First-principles data

compound & case & functional & remark & result \\
\hline
O(2×2)/Ru(0001) surface with hcp-site O at 1/4 ML coverage & surface O atom (bonded to 3 Ru, and to Al of the adsorbate; 0.1 Å above the adsorbate-free surface's top heavy atom) beside intact adsorbed AlMe2Cl, 0.99 nm⁻² coverage & r2SCAN on r2SCAN+rVV10 geometries & - & atoms-in-molecules (AIM) charge on O in the ground state -1.19 e; Bader charge on core-ionised O, counting the hole's positive charge -0.82 e \\
Σ5 (310)[001] symmetric tilt grain boundary in rutile SnO2 & - & r²SCAN & from thin grains and few k-points, so it can be tenths of an eV off & E$_{HO}$ − E$_{VBM}$(bulk) 0.00 eV; lowest unoccupied level measured from the bulk CBM -0.09 eV \\
free-standing θ-Al$_{2}$O$_{3}$(010) slab (C2/m) with 5 cation layers & orientation given in the axes of a 11.8 × 2.9 × 5.6 Å cell, both faces clean & r2SCAN+rVV10 & the same calculation in HSE06 missed its lab check; it may have no barrier to the lower form; only metastable; the k-mesh can miss a band edge & bulk-referenced IP of the surface with the higher vacuum energy 8.32 eV; bulk-based ionization potential (IP) of the surface with lower E$_{vac}$ 7.39 eV \\
gaseous GeCl2(NEtMe)⁺ & singlet, cation of: dichloro(ethylmethylamido)germanium & ωB97X-D3(BJ) & the ion is at best metastable & zero-point vibrational energy 3.141 eV \\
α-cristobalite SiO$_{2}$(101) with a single-silanol density of 4.9 nm⁻² & band of the O-H stretch of weakly hydrogen-bonded OH bonded to Si (one mode per cell) at the reacting site after the step O-H* + SiH3(NiPr2) → O-SiH3* + HNiPr2, simulation cell of 1.6 nm² & r2SCAN+rVV10 & such values missed their lab check in r2SCAN+rVV10; the product may have lower forms & wave number (harmonic) 3771 cm^-1; harmonic wavenumber with deuterium substituted for hydrogen 2747 cm^-1 \\
sublimation Hf2(C6H18N4Si)2(NMe2)4(s) → Hf2(C6H18N4Si)2(NMe2)4(g) (C6H18N4Si has SMILES CN(C)[Si]([N-2])(N(C)C)N(C)C) & molecular crystal in the P21/c structure, primitive cell of 2 formula units & rev-vdW-DF2 & this method missed its lab check on differences between like compounds; this functional's sublimation energies depend on the pseudopotentials & static sublimation energy without vibrational contributions 187.4 kJ mol⁻¹; solid-to-gas enthalpy change at 298 K 183.9 kJ mol⁻¹; cohesive energy of the crystal relative to unrelaxed molecules 196.0 kJ mol⁻¹; molecular relaxation energy (gas-phase minimum minus isolated molecule at its crystal geometry) -8.6 kJ mol⁻¹ \\
the gas-phase reaction Nb2I10 → 2 NbI5 & - & PBE0-D3(BJ) & not checked against measurements & ΔH$_{diss}$(298 K) 74.3 kJ mol⁻¹; ΔS$_{reaction}$ (T = 298 K, P = 1 bar) 205 J/(mol K) \\
gaseous C3F3 & name: trifluoropropargyl radical & ωB97M-V//ωB97X-D3(BJ) & - & energy change of the cation on relaxation from the neutral geometry -1.22 eV; ΔE$_{relax}$ (anion, neutral geometry → anion geometry) -0.99 eV \\